When Y2AsS (R-3m) (wavelength: 633, thickness: 10) is calculated with r2SCAN, from the optical spectrum, the plasma energy of the free electrons is 5.00 eV. We ran r2SCAN+rVV10, from the optical spectrum on tetragonal BaMgBi₂ (I4/mmm, No. 139) and found that its plasma energy of the free electrons is 3.47 eV. When Os3Sn7 (Im-3m) is calculated with r2SCAN, from the optical spectrum, the plasma energy of the free electrons is 2.58 eV. When tetragonal Ti₃Te₂ (I4/mmm, No. 139) is calculated with r2SCAN+rVV10, from the optical spectrum, the plasma energy of the free electrons is 1.97 eV.